Simulation summary

Within DFT (PBE), the (110) surface of VTiTaC3 in I4mm (6.5 Å film) is found to have a DOS near EF (about ±0.2 eV) of 0.337 states/eV per atom. Within DFT-LDA, trigonal Sn3Se2Te in P-3m1, No. 164 is found to have a computed energy separation between the highest filled and lowest empty states of 0.047 eV. Within r2SCAN meta-GGA, the tetragonal Co2YB2(101) surface in I4/mmm, No. 139 (slab thickness = 10.0 Å) is found to have a DOS near EF (about ±0.2 eV) of 0.439 states/eV per atom. Within vdW-DF-cx, P replacing O (site 2 of 2) in tetragonal TiHfSi2O8 in I-4m2, No. 119 (site fraction 1/24) is found to have a total spin moment ms of the cell of 1 μ_B and a maximum local spin moment of 0.658 μ_B. monoclinic NiPd2PtGe4 in Pm, No. 6 was studied in DFT (PBEsol), where its volume per atom equals 15.3 Å^3/atom. Experimentally, ZnSe (P63mc) has a band gap of 2.8 eV (wurtzite, 0 K, direct). hexagonal zinc monoselenide was studied in HSE06@PBE, where its computed band gap equals 2.34 eV. A two-dimensional (2D) nanosheet of rhombohedral Sb2SeTe2 in R3m, No. 160 (1L nanosheet) was studied in DFT-LDA (remark: doubtful), where its E_vac − E_VBM equals 5.58 eV. Neutral antisite Zn on the Hg sublattice in orthorhombic Zn3HgSe2Te2 in Pmm2, No. 25 (32-atom supercell, referenced to the pure elements) was studied in PBE+D3 (remark: doubtful: it includes the strain energy of another functional's geometry), where its E_form equals -0.97 eV. Within DFT (PBEsol), the orthorhombic Cd5S4Se(100) surface in Imm2, No. 44 (slab thickness = 4.2 Å) is found to have a surface energy per unit area of 0.35 J/m². Within HSE06 hybrid DFT, the orthorhombic In5NP3As(010) surface in Imm2, No. 44 (slab thickness = 8.2 Å) is found to have an E_vac − E_VBM of 5.31 eV. Within DFT-LDA, a two-dimensional (2D) nanosheet of rhombohedral hafnium nitride iodide (HfNI) in R-3m, No. 166 (1L nanosheet) is found to have a cleavage energy Ecl of 0.16 J/m². Within DFT (PBEsol), N substituting for O (site 2 of 3) in TiSi3O8 in Immm (1 in 24) is found to have a total spin moment ms of the cell of 1 μ_B and a maximum local spin moment of 0.525 μ_B. The (100) surface of La2Sb in I4/mmm (9.3 Å film) was studied in DFT (PBE), where its average nearest-neighbor distance equals 3.268 angstrom, its slab thickness between the outermost nuclei equals 7.525 angstrom and its minimum atomic pair distance r_min equals 3.196 angstrom. As measured, bulk HfO2 (phase not stated) has a smallest direct gap of 5.9 eV. the rutile hafnium(IV) oxide(001) surface (slab thickness = 11.3 Å) was studied in DFT (PBE), where its computed lowest direct bandgap equals 3.513 eV. Within DFT-LDA, AgInCl4 in C2/m (remark: doubtful) is found to have a hole effective mass (harmonic mean over directions) of 2.308 m0. Within DFT (PBE), trigonal InAl2N3 in P-3m1, No. 164 is found to have a unit-cell edge length a of 3.028 angstrom, a lattice parameter c of 7.517 angstrom, a ρ of 5.864 g/cm³, an average nearest-neighbor distance of 2.114 angstrom and a minimum atomic pair distance r_min of 2.073 angstrom.